Computed values

| Formula | System | Theory | Remark | Distance from Mo to its nearest neighbor [Å] |
|---|---|---|---|---|
| added Mo atom in a-Ta3N5 | q = +3, ensemble mean over amorphous models, lowest-energy site in each | r2SCAN meta-GGA | this method missed its lab check; a learned potential made the glass | 1.96 |